Within DFT-PBEsol, Ta3Ti2W3 [Immm] (-1.6% uniaxial strain along [001]) is found to have a volume per atom of 16 Å3/atom.
Bi3Se4 [R-3m, #166] (-2% biaxial strain parallel to (0001)) was studied in r2SCAN+D3(BJ), where its mean density of states in a window of roughly ±0.2 eV centred on EF equals 0.408 states/eV per atom, its energy difference ΔE with respect to the unstrained lattice equals 5.572 meV/atom and its ⟨σ∥⟩ (tension positive) equals -1.404 GPa.
TiFeN [P4/nmm] was studied in DFT-PBEsol, where its B0 equals 212 GPa.
CuPd2Sn [Pmmn, #59] was studied in r2SCAN-L (remark: doubtful: it includes the strain energy of another functional's geometry), where its formation energy per atom equals -0.3 eV per atom.
Within HSE06+D3, C7H4F2Se [P2_1/m, #11] (under 1 GPa pressure) is found to have a distance from Se to its farthest first-shell neighbor of 1.813 angstrom and a relative volume variation of -9.666 %.
Cu3Mo13 [Amm2] (+0.75% shear strain between [100] and [001]) was studied in DFT-HSE06, where its mean density of states in a window of roughly ±0.4 eV centred on EF equals 0.584 states/eV per atom.
1T-niobium disulphide (under 0.5 GPa pressure) was studied in DFT-PBEsol, where its mean density of states in a window of roughly ±0.2 eV centred on EF equals 0.606 states/eV per atom and its mean Fermi speed equals 4.443 10⁵ m/s.
Within DFT (LDA), D019 Ti3In [P63/mmc] (-0.5% biaxial strain in the (0001) plane) is found to have a mean density of states in a window of roughly ±0.2 eV centred on EF of 1.048 states/eV per atom.
Ca4SnSiO8 [Cmmm] was studied in DFT-PBEsol, where its volume per atom equals 12 Å3/atom.
chlorine (Cl) [Cmce, #64] was studied in PBEsol+D3(BJ), where its hole effective mass mh* harmonically averaged over directions equals 2.617 m₀.
GST124 (GeSb2Te4) [R3m, #160] (+2.4% uniaxial deformation along [11-20]) was studied in rev-vdW-DF2, where its lattice parameter a equals 4.253 angstrom, its unit-cell parameter c equals 42.27 angstrom, its ρ equals 6.127 g cm⁻³, its mean nearest-neighbor separation equals 2.982 angstrom, its shortest Sb nearest-neighbour distance equals 3.003 angstrom and its distance from Sb to its farthest first-shell neighbor equals 3.199 angstrom. As measured, unstrained GeSb2Te4 (stable, layered, R-3m) has a density of 6.467 g/cm³ (calculated from lattice parameters).
strontium stannate (SrSnO3) [Imma, #74] (+2% biaxial (100) strain at constant perpendicular cell length) was studied in DFT-r2SCAN (remark: doubtful), where its hole effective mass mh* harmonically averaged over directions equals 1.672 m₀.